Computed values

Crystal; Case; Method; Remark; Result
amorphous SiO2 with 4.1 OH per nm²; C atom (bonded to H, O and 2 C) of intact adsorbed AlMe2(OiPr), coverage 0.69 per nm²; PBEsol ΔSCF on r2SCAN+rVV10 geometries; "its lab check passed, but had no case like this; one small patch, and a learned potential made the glass; the surface is metastable, as it has a lower form; at best metastable, as a reacted form is lower"; C 1s binding energy (referenced to the vacuum level of the adsorbate-free surface, calibrated to one measured line) 292.70 eV
bare Ru(0001); "C atom (bonded to 3 H and C; C-C 1.50 Å; one of 3 alike) of intact adsorbed Si(OEt)4, coverage 0.99 per nm²"; RPBE ΔSCF on r2SCAN+rVV10 geometries; "its lab check passed, but had no case like this; the hole is probably overscreened in this small cell"; EB(C 1s) (EF = 0, calibrated to one experimental line) 285.29 eV
pristine NiSi(010) in the Pnma setting with b as the smallest lattice parameter; "C atom (bonded to 3 H and Si; one of 3 alike) of intact adsorbed SiMe3Cl, coverage 0.89 per nm²"; r2SCAN ΔSCF on r2SCAN+rVV10 geometries; "its lab check passed, but had no case like this; the thin slab distorts; the surface is metastable, as it has a lower form; at best metastable, as a reacted form is lower; the hole is probably overscreened in this small cell"; EB(C 1s) (EF = 0, calibrated to one experimental line) 284.55 eV
gaseous bis(acetylacetonato)nickel (Ni(acac)2); "C atom (bonded to H and 2 C; one of 2 alike), isolated molecule"; RPBE ΔSCF on r2SCAN+rVV10 geometries; its lab check passed, but lacked some of these elements; "C 1s CEBE (vs. vacuum, calibrated to one measured line) 289.29 eV; C 1s chemical shift referenced to the carbon atom bonded to 4 H in the free CH₄ molecule -1.55 eV"
clean α-Al₂O₃(0001); "C atom (bonded to 3 H and N; one of 8 alike) of intact adsorbed Zr(NMe2)4, coverage 0.73 per nm²"; PBEsol ΔSCF on r2SCAN+rVV10 geometries; its lab check passed, but had no case like this; C 1s binding energy (referenced to the vacuum level of the adsorbate-free surface, calibrated to one measured line) 290.64 eV
bare RuAl(110) surface; "C atom (bonded to 2 H, C and Ru; one of 2 alike) of intact adsorbed tricarbonyl(2,3-dimethylbutadiene)ruthenium, coverage 1.00 per nm²"; PBEsol ΔSCF on r2SCAN+rVV10 geometries; "its lab check passed, but had no case like this; at best metastable, as a reacted form is lower"; EB(C 1s) (EF = 0, calibrated to one experimental line) 283.81 eV
bare amorphous InGaZnO4; "C atom (in C6H15InN; bonded to 2 H and 2 C) of reacted (3-dimethylaminopropyl)dimethylindium (split into C6H15InN (on O) and CH3 (on In)), coverage 0.86 per nm²"; HSE06 ΔSCF on r2SCAN+rVV10 geometries; "its lab check passed, but had no case like this; one small patch, and a learned potential made the glass; other products may be lower"; C 1s binding energy (referenced to the vacuum level of the adsorbate-free surface, calibrated to one measured line) 290.88 eV
bare TiN(100) surface; "C atom (bonded to 2 C, and to Ti of the surface; one of 2 alike) of intact adsorbed 3-hexyne, coverage 0.86 per nm²"; PBEsol ΔSCF on r2SCAN+rVV10 geometries; "its lab check passed, but had no case like this; a bond of the surface opens"; EB(C 1s) (EF = 0, calibrated to one experimental line) 283.30 eV